Computed values

ωB97X-D3(BJ) gives the reactant complex of the gas-phase protolysis Pt(CH3)Cp(OH)2 + H2O → PtCp(OH)3 + CH4 (singlet) a Pt-C distance (bond that the reaction breaks) of 2.04 Å, a Pt-C Mayer bond order (bond that the reaction breaks) of 0.92, a H-O distance (bond that the reaction breaks) of 0.99 Å, a H-O Mayer bond order (bond that the reaction breaks) of 0.96, a Pt-O distance (bond that the reaction forms) of 3.65 Å and a Pt-O Mayer bond order (bond that the reaction forms) of 0.03. ωB97X-D3(BJ) predicts that the transition state of the gas-phase protolysis Pt(CH3)2CpF + HF → Pt(CH3)CpF2 + CH4 (singlet path) has a Pt-C distance (breaking bond) of 2.23 Å, a Pt-C Mayer bond order (breaking bond) of 0.57, a H-F distance (breaking bond) of 1.38 Å, a H-F Mayer bond order (breaking bond) of 0.26, a Pt-F distance (forming bond) of 2.13 Å and a Pt-F Mayer bond order (forming bond) of 0.37.